Calculations on Ba2ScSbO6 in No. 225 with r2SCAN+rVV10 yield a formation energy from the elements of -3.04 eV per atom.

With DFT (r2SCAN), we obtain for Na11Te4F3 in No. 44 a formation energy from the elements of -1.63 eV per atom.